First-principles data

formula; case; theory; remark; result
step in which adsorbed CH2C(O)CHNCH and adsorbed O react to give adsorbed CH2C(O)CHNC and adsorbed OH on Cu(111); -; r2SCAN+rVV10//rev-vdW-DF2; the same calculation in rev-vdW-DF2 missed its lab check; E_act vs. separately adsorbed reactants 0.41 eV
B in place of one Si atom 5.4 Å below the Sc-terminated ScSi(010) surface; axes c < a < b; RPBE on rescaled rev-vdW-DF2 geometries; "the same calculation in rev-vdW-DF2 missed its lab check on pure metals; run without spin, though it may be magnetic"; energy change on replacing one silicon atom with boron drawn from gaseous BH3 less 3/2 H2, the removed atom going to solid silicon 0.15 eV
O vacancy near the interface of HfO2/SiO2 on Si(001); 0.1 Å into the amorphous HfO2 from interface 2, the first interface of SiO2 with HfO2, at a site bonded to 2 Hf + 1 Si; HSE; "one site in one model; one charge is only metastable; the glass itself may hold the carrier; a nearby site is lower; a lower state of another sort isn't counted; not converged with the cell's size; this method missed its lab check; includes rebonding"; "E − E_v of Si for the vertical -1 → 0 transition 0.35 eV; reorganization energy in the final charge state, q = -1 → 0 1.14 eV; configuration-coordinate difference ΔQ between the 0 and -1 charge states 4.6 amu^½ Å"
gas-phase reaction PH2(OSiMe3) → PH2 + OSiMe3; -; a collision-limit estimate on PBE0-D3(BJ); not checked against measurements; "log10 k_∞ (s⁻¹), upper bound, 200 °C -22.3; log10 k_∞ (s⁻¹), upper bound, 300 °C -15.2; log10 k_∞ (s⁻¹), upper bound, 400 °C -10.2"